DFT results

Formula & Functional & Remark & 0 K bond dissociation energy [eV] \\
\hline
dissociation of TiFCl$_3$ into TiFCl$_2$ and Cl in the gas phase & PBE0-D3(BJ)//ωB97X-D3(BJ) & not checked against measurements & 3.83 \\